Simulation summary

La4C2Se in R-3m
functional: r2SCAN+rVV10
Se 4p-band center vs. EF (occupied states): -3.69 eV

NaBa2Al2H11 in No. 139
functional: HSE
calculated band-gap energy: 3.51 eV

YMg2Cu2 in No. 139
functional: r²SCAN
absorption cross section per particle volume (C_abs/V) for a small sphere immersed in water, 400 to 700 nm: 28 μm²/μm³
absorption cross section per particle volume (C_abs/V) for a small sphere immersed in water, 700 to 1350 nm: 4.3 μm²/μm³

BaEuGa4O8 in No. 44
functional: r²SCAN
saturation magnetization: 0.39 T
electron spin polarisation at εF: 91 %

Cs4K3BaCl8 in No. 166
functional: r2SCAN+rVV10
mean Bader atomic volume of cesium: 41.6 Å3
mean Bader atomic volume of potassium: 21.8 Å3
mean Bader atomic volume of barium: 29.9 Å3
mean Bader atomic volume of chlorine: 39.0 Å3

K3(HF)2(HSO4)(SO4) in C2
functional: r²SCAN
volume per atom: 13.5 Å³ per atom

Ba2LaRhO6 in No. 225
functional: r²SCAN
calculated energy gap Eg in the insulating spin channel: 3.09 eV

Na4PoS in No. 141
functional: r2SCAN + spin-orbit coupling
energy separation of the spin-split valence bands: 0.00 meV
valence-band spin-splitting coefficient α: 0.00 eV Å
spin-orbit-induced spin splitting in the conduction band: 0.00 meV
k-linear conduction-band spin-splitting coefficient: 0.00 eV Å

Sr6RhGa2 in No. 189
functional: r²SCAN
unscreened plasma energy of the conduction electrons: 1.89 eV
minimum unscreened plasma energy over polarizations: 1.33 eV
energy of the lowest plasmon mode: 5.63 eV
−ε′/ε″ (633 nm): 0.70
opaque-surface solar absorptance α_sol: 43 %
luminous transmittance of a 10 nm thick film: 40 %

cesium molybdenyl iodate in No. 33
functional: r²SCAN
O 2p electron count per atom (filled states): 4.8
DOS-weighted average of E − E_VBM over occupied O 2p states: -2.16 eV

Fe4O5F3 in No. 2
functional: r2SCAN+U
electron effective mass: 1.20 m_0

Cs2AgScF6 in No. 225
functional: r²SCAN
formation energy: -3.21 eV per atom

Li2AcUF8 in No. 82
functional: r2SCAN+U
magnetization M: 0.25 μB per atom

RbLi4NbO5 in P-1
functional: r²SCAN
ΔE_hull: 0.0 meV/atom
atomization energy per atom: 4.93 eV per atom
crystal density: 3.89 g/cm^3

BaSnNb2O8 in No. 12
functional: r²SCAN
average partial charge on barium by Bader partitioning: 1.69 e
average partial charge on tin by Bader partitioning: 2.66 e
average partial charge on niobium by Bader partitioning: 2.71 e
average partial charge on oxygen by Bader partitioning: -1.22 e

Fr2GaF5 in P4/mmm
functional: r²SCAN
in-plane electron effective mass m*ab: 0.47 m_0
electron effective mass along c: 0.56 m_0